Q: What does r2SCAN+rVV10 give for a 5-atom Ni cluster on a free monolayer of MoS2, with one top S in 16 missing (lowest flat-lying form)?
A: The smallest Ni-Ni separation within the cluster is 2.34 Å, the shortest bond length to surface S is 2.07 Å, the overall charge state of the cluster from Bader charge analysis is 0.96 e, the cluster net spin magnetic moment from Hirshfeld analysis is 0.0 μB and the metal–support adhesion energy of the whole cluster, with the free cluster held in its adsorbed shape (positive if bound) is 11.04 eV.

Q: What does r2SCAN+rVV10 give for 4-atom Ni cluster on the Ag(111) surface (most favorable stacked or standing-up configuration)?
A: The smallest Ni-Ni separation within the cluster is 2.26 Å, the shortest bond length to surface Ag is 2.58 Å, the overall charge state of the cluster from Bader charge analysis is 0.24 e, the cluster net spin magnetic moment from Hirshfeld analysis is 3.7 μB and the metal–support adhesion energy of the whole cluster, with the free cluster held in its adsorbed shape (positive if bound) is 5.80 eV.